Simulation summary

When an unsaturated bond on a Ga atom bonded to three N atoms, close to the interface of SiO2 on the polar faces of Al0.25Ga0.75N (0.6 Å into the Al0.25Ga0.75N from interface 1, the metal face, (0001), of Al0.25Ga0.75N against SiO2, total charge 0, reaction: among the atoms of Ga-H + HF, a step that breaks Ga-H and O-H and forms Al-F, Ga-O, Ga-O and H-H) is calculated with RPBE + transition-state theory with a kT/h prefactor (remark: one path at one site in one model; a more direct path may be much lower; may include a change elsewhere in the stack; more than one step, with one saddle converged; not checked against measurements), the decadic logarithm of the forward rate constant in 1/s, corrected for zero-point energy, at 125 °C is 3.7, the decadic logarithm of the forward rate constant in 1/s, corrected for zero-point energy, at 400 °C is 7.7, the log10 kr (s⁻¹, ZPE-corrected, T = 125 °C) is 7.0 and the log10 kr (s⁻¹, ZPE-corrected, T = 400 °C) is 9.6.
We ran r²SCAN+rVV10 + transition-state theory with a kT/h prefactor on a regular C-O bond near the interface of SiO2 on 4H-SiC(1-100) (0.4 Å into the amorphous SiO2 from interface 1, total charge 0, reaction: C-O + H2 → C-H + H-O) (remark: one path at one site in one model; may include a change elsewhere in the stack; not checked against measurements) and found that its decadic logarithm of the forward rate constant in 1/s, corrected for zero-point energy, at 125 °C is -18.0, its decadic logarithm of the forward rate constant in 1/s, corrected for zero-point energy, at 400 °C is -5.2, its log10 kr (s⁻¹, ZPE-corrected, T = 125 °C) is -35.3 and its log10 kr (s⁻¹, ZPE-corrected, T = 400 °C) is -15.4.
When a Si dangling bond (backed by two Si and one Ge, a model of the Pb1 centre) near the interface of SiO2 on Si0.5Ge0.5(001) strained to Si (1.0 Å into the Si0.5Ge0.5 from interface 1, total charge 0, reaction: Si• + HCl → Si-Cl + H) is calculated with LC-ωPBE + transition-state theory with a kT/h prefactor (remark: one path at one site in one model; a route with other bond changes is lower; not checked against measurements), the decadic logarithm of the forward rate constant in 1/s, corrected for zero-point energy, at 125 °C is -8.1, the decadic logarithm of the forward rate constant in 1/s, corrected for zero-point energy, at 400 °C is 0.7, the log10 kr (s⁻¹, ZPE-corrected, T = 125 °C) is 4.7 and the log10 kr (s⁻¹, ZPE-corrected, T = 400 °C) is 8.3.